Computed values

Formula	Case	Method	Remark	E(separated products) − E(separated reactants) [eV]
near-interface Ge dangling bond with two Si and one Ge back-bonds at SiO2 on strain-relaxed Si0.5Ge0.5(001)	0.5 Å into the Si0.5Ge0.5 from interface 2, total charge 0, reaction: Ge• + H2 → Ge-H + H	HISS	one path at one site in one model; the same calculation in HSE06 missed its lab check	1.28
a Ge dangling bond (backed by two Ge and one O) near the interface of HfO2 on Ge(001)	0.4 Å into the Ge from interface 2, the lower (001) face of Ge against HfO2, total charge 0, reaction: Ge• + H2 → Ge-H + H	HISS	one path at one site in one model; not checked against measurements	1.36
near-interface Si dangling bond with two Si and one O back-bonds at SiO2 on Si-strained Si0.75Ge0.25(001)	0.7 Å into the Si0.75Ge0.25 from interface 2, total charge 0, reaction: Si• + H2 → Si-H + H	LC-ωPBE	one path at one site in one model; the same calculation in HSE06 missed its lab check	1.09
a Ge dangling bond (backed by two Ge and one O) near the interface of Al2O3 on Ge(001)	0.3 Å into the Ge from interface 2, the lower (001) face of Ge against Al2O3, total charge 0, reaction: Ge• + HF → Ge-F + H	r2SCAN+rVV10	one path at one site in one model; not checked against measurements	1.58
a Si dangling bond (backed by one Ge, one O and one Si) near the interface of HfO2/SiO2 on Si0.75Ge0.25(001) strained to Si	0.6 Å into the Si0.75Ge0.25 from interface 1, the upper (001) face of Si0.75Ge0.25 against SiO2, total charge 0, reaction: Si• + HF → Si-F + H	r2SCAN	one path at one site in one model; not checked against measurements	-0.13
a Si dangling bond (backed by three C) near the interface of SiO2 on the polar faces of 4H-SiC (model 3)	0.6 Å into the 4H-SiC from interface 1, the Si face, (0001), of 4H-SiC against SiO2, total charge 0, reaction: Si• + H2 → Si-H + H	r2SCAN+rVV10	one path at one site in one model; the same calculation in HSE06 missed its lab check	0.74
SiO2 layer on Si(110)	Si dangling bond (backed by three Si, a centre of the Pb family) near the interface, 0.8 Å into the Si from interface 2, total charge 0, reaction: Si• + H2 → Si-H + H	HSE06	one path at one site in one model; this method missed its lab check	1.23
dangling bond of Si3≡C• type near the Al2O3/4H-SiC(0001) interface	1.0 Å into the 4H-SiC from interface 2, the C face, (000-1), of 4H-SiC against Al2O3, total charge 0, reaction: C• + H2 → C-H + H	HISS	one path at one site in one model; the dangling bond's spin starts on another atom; an end point may not be fully relaxed; the same calculation in HSE06 missed its lab check	0.28
dangling bond of Ge3≡Ge• type near the Ge(110)/GeO2 interface	0.9 Å into the Ge from interface 1, total charge 0, reaction: Ge• + H2 → Ge-H + H	RPBE	one path at one site in one model; may include a change elsewhere in the stack; not checked against measurements	1.73
N3≡Ga• dangling bond near the SiO2/Al0.25Ga0.75N polar-face interfaces	0.6 Å into the Al0.25Ga0.75N from interface 1, the metal face, (0001), of Al0.25Ga0.75N against SiO2, total charge 0, reaction: Ga• + H2 → Ga-H + H	LC-ωPBE	one path at one site in one model; not checked against measurements	1.01